Calculated properties

- orthorhombic niobium subnitride in No. 58: r²SCAN (remark: metallic, and in good metals electrons carry most of the heat) electronic thermal conductivity by Wiedemann Franz at 300 K 34 W/(m K), bulk over shear modulus 2.01, longitudinal sound speed 7.31 km/s, transverse sound speed 4.00 km/s, mean sound speed 4.46 km/s, Debye temperature 558 K, minimum lattice thermal conductivity 1.5 W/(m K)
- tetragonal Au$_2$PdSr$_5$ in No. 140: r²SCAN resistivity times mean free path along worst axis 38.7 ×10⁻¹⁶ Ω m²
- tetragonal FrRb$_3$S$_2$ in No. 115: r2SCAN+rVV10 distance to the next valence band 0.06 eV
- Pd4AuAl in C2/m: r²SCAN states at the Fermi level per eV per atom of its element (Pd 4d) 0.33, states at the Fermi level per eV per atom of its element (Au 5d) 0.13, states at the Fermi level per eV per atom of its element (Al 3p) 0.27